formula & space group & system & functional & distance from the Si atom to its nearest neighbour, Cu (charge -2) [Å] & displacement of the Si atom from the lattice site (charge -2) [Å] \\
\hline
cubic Cu$_{2}$O & Pn$\bar{3}$m & substitutional silicon on the oxygen site (Si$_\text{O}$) & HSE & 2.21 & 0.30 \\